Calculated properties

crystal, functional, interface energy [J/m²]
SrGe on 4H-SiC(000-1), r²SCAN, 1.74